Simulation summary

compound  case  theory  remark  principal component of A(¹⁷O) with the smallest absolute value [MHz]  ¹⁷O A-tensor eigenvalue of intermediate magnitude [MHz]  oxygen-17 hyperfine interaction tensor eigenvalue farthest from zero [MHz]  core-polarization contribution to the ¹⁷O isotropic hyperfine coupling constant [MHz]
monoclinic zirconia  nearest-neighbor F_i–Cl_O pair, charge +1, spin 1/2, on the O site with 3 Zr at a mean 2.09 Å, about C1 symmetry, nucleus: O with 4 Zr at 2.17 to 2.26 Å, 2.66 Å from the atom with the most spin  HSE06  this charge is never the stable one  -3.85  -3.89  -16.3  3.20
hafnon (hafnium silicate)  nearest-neighbor V_O–Al_Si pair, charge 0, spin 1/2, about Cs symmetry, nucleus: O with 1 Al at 1.72 Å and 2 Hf at 2.11 to 2.13 Å, 1.72 Å from the atom with the most spin  HSE06  -  -26.8  -27.2  -51.7  5.80